DFT results

When gaseous SeMePh⁻ (doublet, in loosely held pieces, anion of: methyl(phenyl)selenium) is calculated with ωB97X-D3(BJ) (remark: the ion is at best metastable), the Se Hirshfeld charge is -0.54 e and the Se Hirshfeld spin population is 0.00.